Nb$_{10}$CuAg (Cmmm), (1+1) SL by r2SCAN -> mean distance from Ag to its 14 nearest neighbours 3.029 Å